Computed values

an interstitial N atom at the Σ5 (210)[001] symmetric tilt boundary of fluorite-structured NiSi$_2$ (1 solute atom per 1.30 nm²) was studied in DFT (PBEsol) (remark: not checked against measurements), where its segregation energy from an interstitial site in bulk NiSi2 (negative if bound) (most stable site) equals -2.44 eV.
N interstitial at the coincidence-site interface between Si-terminated NiSi$_2$(111) and Ta-terminated WC-type TaN(0001) (most stable interstitial configuration, interfacial area of 0.88 nm² per solute, 7:12 surface-cell matching, rotated 10.9°, strains of -1% and -1% applied to TaN) was studied in r2SCAN meta-GGA (remark: not checked against measurements; an idealized interface, with no sites tried inside the TaN), where its segregation energy from an interstitial site in bulk NiSi2 (negative if bound) equals -2.32 eV.
Within RPBE, interstitial O at the metastable form of the coincidence interface of Si-terminated NiSi2(111) with O-terminated α-quartz SiO2(0001) (one solute atom per 0.88 nm², matched at 7:4 surface cells, rotated by 19.1°, SiO2 strained by 2.4% and 2.4%) (remark: not checked against measurements; an idealized interface, with no sites tried inside the SiO2; the partner has distorted; the clean interface may be only metastable) is found to have a segregation energy from an interstitial site in bulk NiSi2 (negative if bound) (most stable site) of -3.08 eV.